First-principles data

Compound	Symmetry	Method	Remark	Result
intermetallic Mg5In4Sn	P4/mmm	r²SCAN	-	reflectance (450 nm) 82 %; reflectance (550 nm) 85 %; reflectance (633 nm) 80 %; reflectance (650 nm) 78 %
C15H16N4O2	Cc	r²SCAN+rVV10	-	electrons per atom (filled shells, C 2p) 2.7; band centre from the valence band top (filled shells, C 2p) -4.68 eV; electrons per atom (filled shells, H 1s) 0.7; band centre from the valence band top (filled shells, H 1s) -5.34 eV; electrons per atom (filled shells, O 2p) 4.7; band centre from the valence band top (filled shells, O 2p) -2.43 eV
intermetallic Ti2PdPt3	Cmmm	r²SCAN	metallic, and in good metals electrons carry most of the heat	bulk over shear modulus 2.37; longitudinal sound speed 4.93 km/s; transverse sound speed 2.56 km/s; mean sound speed 2.86 km/s; Debye temperature 345 K; minimum lattice thermal conductivity 0.91 W/(m K)
francium potassium hydride (Fr3KH4)	Cmmm	HSE	-	calculated least direct gap 2.60 eV; calculated band gap with spin-orbit coupling 2.52 eV; calculated least direct gap with spin-orbit coupling 2.52 eV